Within PBE, Li(i)^0 in MgSe2Sr [R-3m] (28-atom supercell under -1.5% (0001) biaxial strain ({111} of the parent cubic lattice), pure-element chemical potentials) (remark: doubtful: it includes the strain energy of another functional's geometry) is found to have a formation energy of 1.02 eV.

As(Si) in Co3GeSi2Ti3 [P-62m] (25% As substitution) was studied in PBE, where its density of states within about 0.4 eV of the Fermi level equals 0.731 states/eV per atom.

Within LDA, a two-dimensional (2D) nanosheet of tetradymite Bi2STe2 (1L nanosheet) is found to have a hole mass (harmonic mean over directions) of 0.288 m_e.

A neutral Hg-on-Cd antisite in CdHgTe2 [P3m1] (36-atom cell) was studied in PBEsol, where its mean outward shift of the defect site's first shell of neighbours equals 0.005 Å and its largest shift of a host atom equals 0.010 Å.

Within PBE+D3(BJ), 1T-hafnium disulphide is found to have a mean electron effective mass of 0.55 m_e.

Within rSCAN, Ag4K2S3 [C2/m] (remark: doubtful: it includes the strain energy of another functional's geometry) is found to have a formation energy of -0.59 eV/atom.

Within LDA, Zn(Al) in AlAsIn2Sb2 [P3m1] (sublattice concentration 1/4) (remark: doubtful: it includes the strain energy of another functional's geometry) is found to have a substitution energy of 0.63 eV.

A (001) film of MgS (about 10 Å thick) was studied in PBEsol, where its electron affinity equals 2.69 eV.